Simulation summary

Task: estimate the GGA-PBEsol result for neutral V_{Cl} (next to 2 Gd) in Gd2SCl4 (C2/c) (28-atom cell).
Answer: largest host-atom relaxation distance 0.315 Å

Task: estimate the GGA-PBEsol result for a (0001)-oriented slab of Sc3Zr (about 8 Å thick, with Hf for the outermost Sc).
Answer: average DOS within approximately ±0.2 eV of the Fermi level 2.008 states/eV per atom

Q: What does r2SCAN+rVV10 give for Ti4AlCNO (Imm2) (remark: doubtful: it includes the strain energy of another functional's geometry)?
A: The energy relative to the composition-weighted average of Ti4AlC2O and Ti4AlN2O in their P-6m2 forms is -27.20 meV per atom.

Q: What does r2SCAN+D3(BJ)-ATM give for a nanosheet of Ca2HgBr6 (C2/m) (3 layers)?
A: The effective mass of electrons is 0.52 m_e.

Q: What does GGA-PBEsol give for the (10-10) surface plane of NbV5 (P-3m1) (7.4 Å film)?
A: The γ_surf is 2.82 J m⁻².

Q: What does GGA-PBEsol give for Ba3Hf3AsP5 (Cm)?
A: The ΔHf is -1.15 eV/atom.

Task: estimate the PBEsol+D3(BJ) result for the (010) surface plane of CaCuBi (Pnma) (6.9 Å film).
Answer: conduction band minimum below the vacuum level 3.37 eV

Task: estimate the r²SCAN result for Ta_{Ti} in Ti2Ni2Ag (P4/mbm) (1 in 12).
Answer: lattice parameter a 6.929 Å, unit-cell edge length c 2.951 Å, average nearest-neighbor distance at the 6-coordinate dopant site 2.536 Å and change in average atomic volume 0.423 %

Task: estimate the r²SCAN result for the (001) surface plane of PdBiAs (P2_13) (6.3 Å film).
Answer: mean NN distance 2.541 Å, film thickness t from the outermost nuclear positions 4.546 Å and closest atom–atom distance 2.411 Å

Q: What does PBEsol+DMFT give for the (100) surface plane of Ru2Co3 (C2/m) (7.2 Å film)?
A: The highest long-lived on-site d-electron moment in the paramagnetic (PM) phase is 0.888 μ_B, the largest unscreened (instantaneous) d-shell local moment is 1.699 μ_B and the mass enhancement m*/m is 2.059.

Task: estimate the HSE result for the (100) surface plane of ScCo4Sb2 (P4_2/mnm) (7.3 Å film).
Answer: calculated electronic band gap 0.00 eV

Task: estimate the PET-OMat-S (machine-learned potential) result for neutral Vac_{Pd} (site 3 of 4) in VPd9Zn2 (P4/mmm) (48-atom cell, from the pure elements).
Answer: formation enthalpy 1.30 eV

Task: estimate the GGA-PBEsol result for the (11-20) surface plane of Ti2VC (P6_3/mmc) (5.9 Å film).
Answer: γ_surf 2.38 J m⁻²

Q: What does r²SCAN give for the (10-10) surface of La6In2Al (P-62m) (21.9 Å film)?
A: The vacuum work function is 2.67 eV.

Task: estimate the HISS result for Al_{Ti} (site 2 of 2) in ZnPbTi4N2 (P-6m2) (1 in 16).
Answer: average DOS within approximately ±0.4 eV of the Fermi level 0.394 states/eV per atom

Q: What does r2SCAN+D3(BJ) give for C3N2H4I (C2/m) (remark: doubtful)?
A: The reciprocal of the direction-averaged inverse hole effective mass is 3.535 m_e.